First-principles data

Sr$_4$Ga$_3$Ge (Pmm2) by DFT-r2SCAN -> N(E) within ~0.4 eV of E$_F$ 0.604 states/eV per atom
Ag$_2$BiInS$_4$ (Pmn2$_1$), Sn-on-In substitution, 1 out of 4 by DFT-HSE06 -> calculated largest gap near E$_F$ 0.905 eV, calculated energy gap between occupied and unoccupied states 0.233 eV, total magnetization of the cell 1 μ_B, highest spin magnetic moment among all atomic sites 0.142 μ_B
In$_2$AlP$_2$As (P3m1), Ru-on-In substitution (site 1 of 4), 1 out of 16 by DFT-HSE06 (remark: doubtful) -> calculated largest gap near E$_F$ 0.267 eV, total magnetization of the cell 0.500 μ_B, highest spin magnetic moment among all atomic sites 0.369 μ_B
Zn$_2$SnGeAs$_4$ (I$\bar{4}$) by r2SCAN+D3(BJ) -> E$_f$ -0.23 eV atom⁻¹
(010)-oriented SrGaTaO$_5$ surface (C2/c), 9.2 Å thick by DFT-HSE06 -> surface energy per unit area 2.30 J m⁻²
(001)-oriented Ru$_2$Ni surface (Cmcm), 8.4 Å thick by DFT-PBEsol -> work function Φ 5.22 eV
(10$\bar{1}$1)-oriented YAgSSe surface (R$\bar{3}$m), 11.2 Å thick by DFT (LDA) -> calculated bandgap 1.27 eV
IrNiCu2Al4 (Cmm2), neutral Ni vacancy, 32-atom cell by MS-PBEl -> N(E) within ~0.4 eV of E$_F$ 0.289 states/eV per atom